Calculated properties

[DFT-LDA] PtIn2 (Fm-3m), Mo substituting for Pt, 1 in 8 (remark: doubtful): average DOS within approximately ±0.4 eV of the Fermi level = 0.438 states/eV per atom